ordered ZrSe0.5Te1.5 [P3m1] / DFT-PBE (remark: doubtful: it includes the strain energy of another functional's geometry) / formation energy from the elements -0.92 eV/atom
ordered Mg0.5Zn0.5S [P3m1] / DFT-PBE / formation energy from the elements -1.10 eV/atom